DFT results

crystal, symmetry, functional, result
Ag2HgSnTe4, I-4, HSE06, theoretical band gap 0.47 eV
AgBSe2, Cc, r²SCAN+rVV10, net magnetic moment 0.00 μB/atom